r2SCAN meta-GGA gives K2 Na1 S4 Sb1 [I-42m] (remark: doubtful: the cell and its end members may not have kept one structure) an energy of mixing from Na3SbS4 and K3SbS4 in the I-43m structure of -9.995 meV/atom.